DFT results

reaction Ru(Me-amd)2(CO)2* + O* → Ru(CH3NC(CH3)NCH2)(Me-amd)(CO)2* + OH* on Ru(0001), Me-amd: N,N'-dimethylacetamidinate
functional: harmonic transition-state theory on r2SCAN+rVV10//rev-vdW-DF2
remark: the same calculation in rev-vdW-DF2 missed its lab check on barriers
common logarithm of the rate constant of the forward reaction in s⁻¹ per site, at 200 °C and unit coverages: -3.1
common logarithm of the rate constant of the forward reaction in s⁻¹ per site, at 300 °C and unit coverages: -0.2
common logarithm of the rate constant of the forward reaction in s⁻¹ per site, at 400 °C and unit coverages: 1.8
log10 of the site-normalized backward rate constant in s⁻¹ at unit coverages, 300 °C: -7.1

surface reaction CH3OH* + O* ⟶ CH3O* + OH* on the Mo(110) slab
functional: harmonic transition-state theory on r2SCAN+rVV10//rev-vdW-DF2
remark: the same calculation in rev-vdW-DF2 missed its lab check on barriers; a lower minimum lies just before the saddle
common logarithm of the rate constant of the forward reaction in s⁻¹ per site, at 200 °C and unit coverages: 11.6
common logarithm of the rate constant of the forward reaction in s⁻¹ per site, at 300 °C and unit coverages: 11.7
common logarithm of the rate constant of the forward reaction in s⁻¹ per site, at 400 °C and unit coverages: 11.7

BF2* dissociation to BF* + F* at the (211) surface of rhodium
functional: harmonic transition-state theory on optB88-vdW//rev-vdW-DF2
remark: the same calculation in rev-vdW-DF2 missed its lab check on barriers
log10 of the forward rate constant in s⁻¹ at 200 °C: 3.8
log10 of the forward rate constant in s⁻¹ at 300 °C: 5.3
log10 of the forward rate constant in s⁻¹ at 400 °C: 6.4
log10 of the site-normalized backward rate constant in s⁻¹ at unit coverages, 300 °C: 5.4

the reaction CH3C(C)OH* → CH3C(C)O* + H* on Ir(111)
functional: harmonic transition-state theory on optB88-vdW//rev-vdW-DF2
remark: the same calculation in rev-vdW-DF2 missed its lab check on barriers
log10 of the forward rate constant in s⁻¹ at 200 °C: 10.2
log10 of the forward rate constant in s⁻¹ at 300 °C: 10.8
log10 of the forward rate constant in s⁻¹ at 400 °C: 11.2
log10 of the site-normalized backward rate constant in s⁻¹ at unit coverages, 300 °C: 10.2